According to HSE06 (partly with r²SCAN force constants) + T-matrix and Boltzmann transport, Ir_Al in AlN (orientation-averaged, defect charge -1, spin moment 3 μ_B, concentration 1·10²⁰ cm⁻³, neglecting scattering by free electrons and holes) (remark: the same calculation in r2SCAN missed its lab check on dopants that give free carriers; the defect's scattering is probably a little low; leaves out scattering by the defect's spin or reorientation) has a reduction of the lattice thermal conductivity at 300 K of 66 % and an added thermal resistivity at 300 K of 5.8 m K/kW.

According to PBEsol (partly with r²SCAN force constants) + T-matrix and Boltzmann transport, Li_In in bixbyite In2O3 (Ia-3) (In site of C2 symmetry, charge state +1, 1 unpaired electrons, carrier scattering excluded, 1×10^20 cm^-3 defects) (remark: the same calculation in r2SCAN missed its lab check on dopants that give free carriers; the defect's scattering is probably a little low; leaves out scattering by the defect's spin or reorientation) has a reduction of the lattice thermal conductivity at 300 K of 30 % and an added thermal resistivity at 300 K of 33 m K/kW.

According to PBEsol (partly with r²SCAN force constants) + T-matrix and Boltzmann transport, Fe_B in cubic BN (charge state -2, 3 unpaired electrons, free-carrier scattering neglected, defect concentration 1 × 10²⁰ cm⁻³) (remark: the same calculation in r2SCAN missed its lab check on dopants that give free carriers; the defect's scattering is probably a little low; leaves out scattering by the defect's spin or reorientation; from a small supercell, whose images affect the defect strongly) has a reduction of the lattice thermal conductivity at 300 K of 62 % and an added thermal resistivity at 300 K of 1.9 m K/kW.

According to PBEsol (partly with r²SCAN force constants) + T-matrix and Boltzmann transport, Cl_i in zinc-blende BP (charge state +1, free-carrier scattering neglected, defect concentration 1 × 10²⁰ cm⁻³) (remark: the same calculation in r2SCAN missed its lab check on dopants that give free carriers; from a small supercell, whose images affect the defect strongly) has a reduction of the lattice thermal conductivity at 300 K of 61 % and an added thermal resistivity at 300 K of 3.2 m K/kW.

According to PBEsol (partly with r²SCAN force constants) + T-matrix and Boltzmann transport, As_O in GaInO4Zn (R3m) (direction-averaged, ordered crystal model, O site in a 1 Ga/3 Zn coordination shell, defect charge q = -1, N_def = 1×10^20 cm^-3, phonon-electron scattering omitted) (remark: the same calculation in r2SCAN missed its lab check on dopants that give free carriers; the defect's scattering is probably a little low; the change in the bonds probably reaches beyond the atoms calculated; the real, disordered material conducts heat much less well; probably a little high, from the phonon mesh) has a reduction of the lattice thermal conductivity at 300 K of 29 % and an added thermal resistivity at 300 K of 18 m K/kW.

At the r²SCAN + T-matrix and Boltzmann transport level, Zn_Si in β-N4Si3 (charge state 0, 2 unpaired spins, defect concentration 1e20 cm⁻³, isotropic average) (remark: this method missed its lab check; leaves out scattering by the defect's spin or reorientation; may not be converged in the phonon mesh; this method makes the pure crystal's conductivity far too high; a defect's relative effect may be much too large; the force constants are rough; sensitive to a small gap between the defect's levels) shows a reduction of the lattice thermal conductivity at 300 K of 67 %.

At the r²SCAN + T-matrix and Boltzmann transport level, Pb on C's site in 3C-SiC (F-43m) (charge +3, 3 unpaired electrons, no free-carrier scattering, 1e20 defects/cm³) (remark: this method missed its lab check on dopants that give free carriers; the defect's scattering is probably a little low; leaves out scattering by the defect's spin or reorientation) shows a reduction of the lattice thermal conductivity at 300 K of 71 % and an added thermal resistivity at 300 K of 4.7 m K/kW.

At the r²SCAN + T-matrix and Boltzmann transport level, Co_C in C (Fd-3m) (charge state -2, 3 unpaired electrons, free-carrier scattering neglected, defect concentration 1 × 10²⁰ cm⁻³) (remark: this method missed its lab check on dopants that give free carriers; leaves out scattering by the defect's spin or reorientation) shows a reduction of the lattice thermal conductivity at 300 K of 76 % and an added thermal resistivity at 300 K of 1.3 m K/kW.

At the HSE06 (partly with r²SCAN force constants) + T-matrix and Boltzmann transport level, Sn_As in AsGa (charge state +1, 2 unpaired electrons, free-carrier scattering neglected, defect concentration 1 × 10²⁰ cm⁻³) (remark: the same calculation in r2SCAN missed its lab check on dopants that give free carriers; the defect's scattering is probably a little low; leaves out scattering by the defect's spin or reorientation; rough, as its electronic state depends on the k-points) shows a reduction of the lattice thermal conductivity at 300 K of 45 % and an added thermal resistivity at 300 K of 18 m K/kW.